Ca3MgO4 (No. 65) by r²SCAN → second-order elastic constant C11 244 GPa, second-order elastic constant C12 67.2 GPa, second-order elastic constant C13 64.4 GPa, second-order elastic constant C22 230 GPa, second-order elastic constant C23 76.9 GPa, second-order elastic constant C33 231 GPa
RhPdZnGa (P4mm) by r²SCAN → second-order elastic constant C11 220 GPa, second-order elastic constant C12 181 GPa, second-order elastic constant C13 150 GPa, second-order elastic constant C33 245 GPa, second-order elastic constant C44 85.0 GPa, second-order elastic constant C66 93.5 GPa